We ran MS2 on trigonal Zn₂Pt₇ [P3̄1m, trigonal] (remark: doubtful: it includes the strain energy of another functional's geometry) and found that its formation energy is -0.27 eV/atom.

When tetragonal GaCa₄P [P4/mmm, tetragonal] is calculated with PET-OMat-S (machine-learned potential), the formation energy is -0.60 eV/atom.

When monoclinic ZnPdNa₂O₄ [P2/m, monoclinic] is calculated with PBEsol, the formation energy is -1.24 eV/atom.

We ran r2SCAN on Cu2SnBi [P-3m1] and found that its formation energy is 0.08 eV/atom.

When orthorhombic Pb₂MgSSe₂ [Imm2, orthorhombic] is calculated with vdW-DF3-opt2 (remark: doubtful: it includes the strain energy of another functional's geometry), the formation energy is -0.83 eV/atom.

We ran r2SCAN on monoclinic PtNi₂F₈ [C2/m, monoclinic] (remark: not the ground state) and found that its formation energy is -1.88 eV/atom.

We ran HSE06 on Zr2ZnN [Cmcm] (remark: doubtful: it includes the strain energy of another functional's geometry) and found that its formation energy is -1.11 eV/atom.

We ran HSE06+D3(BJ) on Ag2RhCl6 [R-3] (remark: doubtful: it includes the strain energy of another functional's geometry) and found that its formation energy is -0.61 eV/atom.

When orthorhombic ZnAu₅Pd₂ [Pbam, orthorhombic] is calculated with PBEsol, the formation energy is -0.19 eV/atom.

We ran r2SCAN-L on orthorhombic ZrAsS [Immm, orthorhombic] (remark: doubtful: it includes the strain energy of another functional's geometry) and found that its formation energy is -1.36 eV/atom.

We ran HSE06+D3(BJ) on monoclinic ReMo₂SSe₅ [Cm, monoclinic] (remark: doubtful: it includes the strain energy of another functional's geometry) and found that its formation energy is -0.58 eV/atom.

We ran mBEEF on rhombohedral Al₂In₃P₄Sb [R3m, rhombohedral] (remark: doubtful: it includes the strain energy of another functional's geometry) and found that its formation energy is -0.36 eV/atom.

We ran r2SCAN+rVV10 on monoclinic ordered W₀.₄Mo₀.₆S₂ [Cm, monoclinic] and found that its formation energy is -1.04 eV/atom.

We ran PET-MAD-S 1.6 (machine-learned potential) on tetragonal Bi₂Sc₂Sr₂S [I4/mmm, tetragonal] and found that its formation energy is -1.34 eV/atom.

When orthorhombic GaCo₄VMn₂ [Amm2, orthorhombic] is calculated with SevenNet-l3i5 (machine-learned potential) (remark: doubtful: it relaxed to a cell whose proportions differ from the given one's by over 8%), the formation energy is -0.17 eV/atom.

We ran optPBE-vdW on orthorhombic TiTaZr₂O₈ [C222, orthorhombic] (remark: doubtful: it includes the strain energy of another functional's geometry) and found that its formation energy is -3.35 eV/atom.

We ran PBEsol on Ti2PtCuAl2 [P-6m2] and found that its formation energy is -0.61 eV/atom.

We ran LDA on orthorhombic Sn₂SiN₄ [Imma, orthorhombic] (remark: doubtful: it includes the strain energy of another functional's geometry) and found that its formation energy is -0.46 eV/atom.

We ran PBEsol on ZrNi2Si [P63/mmc] and found that its formation energy is -0.80 eV/atom.

We ran HSE06 on orthorhombic VCa₂O₄ [Pbam, orthorhombic] and found that its formation energy is -2.91 eV/atom.

When tetragonal Zr₃Ge₂ [P4/mbm, tetragonal] is calculated with HSE06, the formation energy is -0.93 eV/atom.

We ran r2SCAN on hexagonal SnAgNd [P6₃mc, hexagonal] and found that its formation energy is -0.62 eV/atom.

We ran PBEsol on orthorhombic Mo₆W₅Ta [Immm, orthorhombic] and found that its formation energy is -0.06 eV/atom.

We ran HSE06 on hexagonal PbYbLi [P6̄m2, hexagonal] (remark: doubtful: it includes the strain energy of another functional's geometry) and found that its formation energy is -0.51 eV/atom.